Calculated properties

| Formula | Case | Theory | Remark | Result |
|---|---|---|---|---|
| Sc,W-codoped polar orthorhombic HfO2 (Pca2₁) with 12.5% Sc and 6.25% W on the cation sites | fully relaxed at zero stress, one Hf26Sc4W2O64 special quasirandom structure, uniform switching path that exchanges the polar and spacer layers | PBEsol | not checked against measurements | energy of the reversed state relative to the start, with the dopants left in place -0.1 meV per formula unit; spontaneous polarization (half the charge switched along c) 50.3 μC/cm² |
| wurtzite GaN with Zn on 37.5% of the cation sites and Mo on 12.5% of the cation sites | stress-free, one quasi-random Ga24Zn18Mo6N48 cell, uniform polarization reversal through the layered hexagonal structure | LDA | not checked against measurements; a structure has almost no gap, so the k-mesh may be too coarse; an electronic state is unsure | energy of the reversed state relative to the start, with the dopants left in place 10.5 meV per formula unit |
| Sc-doped polar orthorhombic Hf0.5Zr0.5O2 (Pca2₁) with Sc on 12.5% of cation sites and charge-compensating vacancies on 3.12% of O sites | Hf14Zr14Sc4O62 SQS (one configuration), (001) film strained biaxially by 0%, collective polarization reversal, anions crossing the cation planes, Pbcm-mediated | r²SCAN | not checked against measurements | energy of the reversed state relative to the start, with the dopants left in place 13.9 meV per formula unit; spontaneous polarization (half the charge switched along c) 73.2 μC/cm² |
| In-doped polar orthorhombic ZrO2 (Pca2₁) with In on 6.25% of cation sites and charge-compensating vacancies on 1.56% of O sites | Zr30In2O63 SQS (one configuration), (001) film strained biaxially by -2%, collective polarization reversal, anions crossing the cation planes, Pbcm-mediated | LDA | not checked against measurements | energy of the reversed state relative to the start, with the dopants left in place 10.8 meV per formula unit; spontaneous polarization (half the charge switched along c) 67.5 μC/cm² |
| polar orthorhombic HfO2 with Sn substituting for 6.25% of the cations | (001)-oriented film at +2% epitaxial strain, biaxial, one Hf30Sn2O64 special quasirandom structure, uniform switching through the t-phase | r²SCAN | not checked against measurements; the tetragonal structure is no minimum here, so the path may pass by others | energy of the reversed state relative to the start, with the dopants left in place 1.6 meV per formula unit; spontaneous polarization (half the charge switched along c) 39.7 μC/cm² |
| Er-doped polar orthorhombic ZrO2 (Pca2₁) with Er on 6.25% of cation sites and charge-compensating vacancies on 1.56% of O sites | (001)-oriented film at +2% epitaxial strain, biaxial, one Zr30Er2O63 special quasirandom structure, uniform switching through the t-phase | r²SCAN | not checked against measurements; the tetragonal structure is no minimum here, so the path may pass by others | energy of the reversed state relative to the start, with the dopants left in place 10.8 meV per formula unit; spontaneous polarization (half the charge switched along c) 38.6 μC/cm² |
| Ba-doped polar orthorhombic Hf0.5Zr0.5O2 (Pca2₁) with Ba on 3.12% of cation sites and charge-compensating vacancies on 1.56% of O sites | (001)-oriented film at +1% epitaxial strain, biaxial, one Zr16Hf15BaO63 special quasirandom structure, uniform switching through the t-phase | PBEsol | not checked against measurements; the tetragonal structure is distorted | energy of the reversed state relative to the start, with the dopants left in place 40.4 meV per formula unit; spontaneous polarization (half the charge switched along c) 45.3 μC/cm² |
| Mg,Mo-codoped polar orthorhombic HfO2 (Pca2₁) with 3.12% Mg and 3.12% Mo on the cation sites | fully relaxed at zero stress, one Hf30MgMoO64 special quasirandom structure, uniform switching path that exchanges the polar and spacer layers | r2SCAN+rVV10 | not checked against measurements | energy of the reversed state relative to the start, with the dopants left in place -1.1 meV per formula unit; spontaneous polarization (half the charge switched along c) 53.4 μC/cm² |
| polar orthorhombic (Pca21) Hf0.5Zr0.5O2 with Ge on 6.25% of the cation sites and Ti on 6.25% of the cation sites | stress-free, one quasi-random Hf14Zr14Ge2Ti2O64 cell, uniform polarization reversal with the polar and spacer layers swapping roles | r2SCAN+rVV10 | not checked against measurements | energy of the reversed state relative to the start, with the dopants left in place -2.3 meV per formula unit; spontaneous polarization (half the charge switched along c) 40.9 μC/cm² |
| polar orthorhombic Pca21 phase of HfO2 codoped with nitrogen on 3.12% and fluorine on 3.12% of the anion sites | uniform switching with interconversion of polar and spacer layers, Hf32O60N2F2 supercell, no external stress | PBEsol | not checked against measurements | energy of the reversed state relative to the start, with the dopants left in place 52.7 meV per formula unit; spontaneous polarization (half the charge switched along c) 50.9 μC/cm² |
| polar orthorhombic (Pca21) ZrO2 with Zn on 3.12% of the cation sites and compensating vacancies on 1.56% of the O sites | (001) film at +2% biaxial strain, one quasi-random Zr31ZnO63 cell, uniform polarization reversal through the tetragonal structure | r²SCAN | not checked against measurements; the tetragonal structure is no minimum here, so the path may pass by others | energy of the reversed state relative to the start, with the dopants left in place 7.2 meV per formula unit; spontaneous polarization (half the charge switched along c) 38.2 μC/cm² |
| Gd-doped polar orthorhombic HfO2 (Pca2₁) with Gd on 6.25% of cation sites and charge-compensating vacancies on 1.56% of O sites | (111) film, +2% biaxial strain, Hf30Gd2O63 SQS cell, homogeneous polarization switching with polar and spacer layers interchanged | r2SCAN+rVV10 | not checked against measurements | energy of the reversed state relative to the start, with the dopants left in place 12.2 meV per formula unit; spontaneous polarization (half the charge switched along c) 42.4 μC/cm²; spontaneous polarization (normal to the film) 24.1 μC/cm² |
| Nd-doped polar orthorhombic ZrO2 (Pca2₁) with Nd on 6.25% of cation sites and charge-compensating vacancies on 1.56% of O sites | (111)-oriented film at +2% epitaxial strain, biaxial, one Zr30Nd2O63 special quasirandom structure, uniform switching through the t-phase | PBEsol | not checked against measurements; the tetragonal structure is distorted | energy of the reversed state relative to the start, with the dopants left in place 20.9 meV per formula unit; spontaneous polarization (half the charge switched along c) 41.8 μC/cm² |
| Sc,V-codoped polar orthorhombic ZrO2 (Pca2₁) with 3.12% Sc and 3.12% V on the cation sites | unstressed, one Zr30ScVO64 SQS, uniform polarization inversion, polar → tetragonal → reversed polar | PBEsol | not checked against measurements | energy of the reversed state relative to the start, with the dopants left in place -0.6 meV per formula unit; spontaneous polarization (half the charge switched along c) 50.0 μC/cm² |